{"formula": "Ag on Zr's site in amorphous Cu50Zr50", "case": "mean over sites", "xc": "PBEsol on r2SCAN geometries", "remark": "not checked against measurements; a learned potential made the glass; only 1 site gave a value; sites were chosen for an easy hop of the host's atom", "binding energy with an adjacent zirconium vacancy, positive when binding is favorable [eV]": -0.18, "energy barrier for hopping into an adjacent Zr vacancy [eV]": 0.63}